We ran HSE06 on the (010) surface of Mg3ZnO4 in Pmmm, no. 47 (Mg2O2 termination above MgZnO2, from the bulk band edges) and found that its CBM depth below vacuum is 0.71 eV. We ran HSE06 on the (10-12) surface of InMoO4 in P-3m1 (ending in O over O, from the bulk band edges) and found that its CBM depth below vacuum is 3.34 eV. We ran r²SCAN on the (210) surface of MgS (magnesium sulfide) in F-43m, no. 216 (a half-occupied layer of S termination above Mg, from the bulk band edges) and found that its CBM depth below vacuum is 2.85 eV. When the (100) surface of NaAuO2 (sodium aurate) in Cmcm, no. 63 (NaAuO2 termination above NaAuO2, from the bulk band edges) is calculated with r²SCAN, the CBM depth below vacuum is 3.87 eV.